formula	case	theory	remark	result
P-doped amorphous SiO2 (PSG) with eight Si atoms for every P atom (simulation cell Si32P4O74)	reaction P=O + HF → P(F)-OH of one molecule with one P=O bond, at one 1.45 Å bond picked as typical, with the attacked P bonded to O at 1.45, O at 1.55, O at 1.55 and O at 1.59 Å, and the double bond's O to 1 P, at the transition state	r2SCAN+rVV10	the glass is a bond-switching model	Bader charge on the attacked P atom 3.79 e; double-bond O Bader charge -1.45 e; Bader charge of the fluorine from the molecule -0.79 e; AIM charge on the hydrogen atom being transferred 0.70 e
BPSG oxide with atomic ratios B/Si = 3/14 and P/Si = 2/14 (simulation cell Si28B6P4O75)	reaction P-O + H2O → P-OH + H-O of one molecule with one P-O bond, at the transition state for a representative 1.57 Å P–O bond, attacked P coordinated by 4 O, leaving O by 1 P and 1 Si at 127° to the bond	r2SCAN+rVV10	the glass is a bond-switching model; other bonds change too; the highest of 3 saddles; the H passes by way of another atom; a higher saddle may lie on the way	Bader charge on the attacked P atom 3.76 e; leaving O Bader charge -1.52 e; Bader charge of the oxygen from the molecule -1.40 e; AIM charge on the hydrogen atom being transferred 0.68 e